{"formula": "ordered AlSb0.5As0.5", "sg": "P-4m2, No. 115", "case": "Fe_Al, atomically ordered alloy", "xc": "r²SCAN+rVV10", "distance between Fe and its nearest neighbor As in the 0 charge state [Å]": 2.45, "Fe off-site displacement, q = 0 [Å]": 0.09, "distance between Fe and its nearest neighbor As in the -1 charge state [Å]": 2.45, "Fe off-site displacement, q = -1 [Å]": 0.11}